Q: What does LDA give for a two-dimensional structure of CdI<sub>2</sub> (+1.6% equibiaxial in-plane strain)?
A: The theoretical band gap is 2.5 eV.

Q: What does PBEsol give for orthorhombic AgBiAsI [Pmc2<sub>1</sub>]?
A: The density is 7.364 g cm⁻³, the average nearest-neighbor distance is 2.672 Å, the cell length a is 3.668 Å, the unit-cell edge length b is 5.310 Å, the unit-cell edge length c is 12.01 Å and the first-shell ⟨d⟩ at the Bi site is 2.664 Å.

Task: estimate the PBEsol result for cubic GeSnO<sub>3</sub> [Pm-3m].
Answer: density 6.166 g cm⁻³, average nearest-neighbor distance 2.171 Å, cell length a 4.009 Å and mean Ge-site bond distance (CN = 12) 2.835 Å

Q: What does AM05 give for monoclinic Hf<sub>2</sub>Sb<sub>2</sub>TeSe [P2<sub>1</sub>/m] (at a pressure of 3 GPa)?
A: The theoretical band gap is 0.0 eV.

Q: What does LDA give for trigonal Fe<sub>2</sub>Ni [P-3m1] (+2% isotropic strain within the (0001) plane)?
A: The net spin moment is 2.0 μB/atom.

Q: What does PBE give for rhombohedral ZnSiPBi [R3m] (at a pressure of 1 GPa)?
A: The cell length a is 4.030 Å, the unit-cell edge length c is 21.03 Å, the density is 5.614 g cm⁻³, the average nearest-neighbor distance is 2.442 Å, the shortest P–X distance (X in the first shell) is 2.335 Å and the maximum first-shell P–neighbour separation r<sub>max</sub> is 2.421 Å.

Q: What does r²SCAN give for hexagonal ZrTaN<sub>2</sub> [P-6m2]?
A: The density of electronic states g(E) within roughly 0.2 eV on either side of the Fermi level is 0.446 states/eV per atom and the average band velocity magnitude at E<sub>F</sub> is 6.305 10⁵ m/s.

Task: estimate the r²SCAN result for Si.
Answer: Hill shear modulus 68.70 GPa, VRH-averaged elastic modulus E 167.0 GPa, elastic stiffness c11 168.6 GPa, elastic stiffness c12 62.65 GPa and elastic stiffness c44 81.74 GPa
Experimentally, Si (Fd-3m) has a shear modulus of 65 GPa, a Young's modulus of 160 GPa (300 K, nominal value), a C11 of 165.77 GPa (diamond structure, 298 K), a C12 of 63.9 GPa (diamond, single crystal, pure) and a C44 of 79.5 GPa (cubic, single crystal, 298 K, picosecond acoustics).